Compound, Space group, System, Functional, Result
Au3Ag2, C2/m, at 8 GPa, DFT (r2SCAN), longest Ag bond length in the first coordination shell 2.869 Å; ΔV/V_0 -5.094 %
AuAg2, C2/m, -1.5% biaxial strain in the (001) plane, DFT (r2SCAN), longest Ag bond length in the first coordination shell 2.944 Å; out-of-plane strain normal to (001) 1.891 %
PdPt5Ag2, Immm, -, DFT (r2SCAN), longest Ag bond length in the first coordination shell 2.820 Å
AgHS, Aem2, -1.5% biaxial strain in the (100) plane, HSE06+D3, longest Ag bond length in the first coordination shell 2.367 Å; out-of-plane strain normal to (100) 2.639 %
BaCaIrAgN, Imma, -0.5% biaxial strain in the (001) plane, DFT (r2SCAN), longest Ag bond length in the first coordination shell 3.308 Å; out-of-plane strain normal to (001) 0.474 %
AgTlSe, Pnma, -2.4% biaxial strain in the (010) plane, hybrid DFT (HSE06), longest Ag bond length in the first coordination shell 2.905 Å; out-of-plane strain normal to (010) 2.731 %
MgAg2Al2, C2/m, at 4.5 GPa, DFT (r2SCAN), longest Ag bond length in the first coordination shell 2.990 Å; ΔV/V_0 -4.853 %
AgAuS, P21/m, -1% biaxial strain in the (100) plane, r2SCAN+D3(BJ), longest Ag bond length in the first coordination shell 2.509 Å; out-of-plane strain normal to (100) 1.428 %
Ag2Zn2TeO6, C2/m, at 4 GPa, DFT (PBEsol), longest Ag bond length in the first coordination shell 2.090 Å; ΔV/V_0 -6.162 %
IrAgCu3, Cm, +2.4% biaxial strain in the (001) plane, DFT (r2SCAN), longest Ag bond length in the first coordination shell 2.745 Å; out-of-plane strain normal to (001) -1.875 %
La2Ag2O5, C2/m, at 8 GPa, DFT (r2SCAN), longest Ag bond length in the first coordination shell 2.097 Å; ΔV/V_0 -7.044 %
Cs2AgTaSe4, Fddd, +1% uniaxial strain along [010], DFT (PBEsol), longest Ag bond length in the first coordination shell 2.614 Å; average lateral strain -0.252 %
CuAgZnSiSTe3, P1, +0.8% biaxial strain in the (001) plane, hybrid DFT (HSE06), longest Ag bond length in the first coordination shell 2.777 Å; out-of-plane strain normal to (001) -0.967 %
Ti2AgAl3, Cmmm, -, DFT (r2SCAN), longest Ag bond length in the first coordination shell 2.883 Å
Ag2HgGeSe3Te, Cm, at 3 GPa, DFT (r2SCAN), longest Ag bond length in the first coordination shell 2.812 Å; ΔV/V_0 -7.213 %
Ag2CdSiSSe3, Cm, +2% biaxial strain in the (001) plane, hybrid DFT (HSE06), longest Ag bond length in the first coordination shell 2.667 Å; out-of-plane strain normal to (001) -2.631 %